DFT results

According to r2SCAN+rVV10, the band of the O-H stretch of OH bonded to Si (2 modes per cell) at the reacting site after the step O-Hf(C5H5)2Cl* + H2O → O-Hf(C5H5)2(OH)* + HCl (earlier: HfCp2Cl2 binds at O-H and loses Cl as HCl) on α-cristobalite SiO2(101) with 4.9 single silanols per nm² (1.6 nm² cell) (remark: such values missed their lab check in r2SCAN+rVV10; the product may have lower forms) has a harmonic wavenumber (intensity-weighted mean) of 3814 cm-1, an anharmonic wavenumber (Morse estimate) of 3628 cm-1 and a harmonic wavenumber with D in place of H of 2777 cm-1.